elpasolite Cs2NaBiF6 [Fm-3m], (110) surface, ending in half a plane of F over Cs2NaBiF2, from the bulk band edges / HSE / ionisation energy 7.6 eV
orthorhombic YCoO3, interstitial H, at the chemical potentials of the host's decomposition phases / r²SCAN with HSE06 band edges (remark: further charges may be stable) / formation energy in the +1 charge state with the Fermi level at the valence band maximum -0.62 eV
beta′-NbRu(100) slab, half a layer of Ru termination above Nb / r²SCAN / direction-averaged surface stress (tensile positive) 3.6 N/m
KCr4O8 [I4/m], (100) surface, ending in half a plane of K over O / r²SCAN / WF 4.2 eV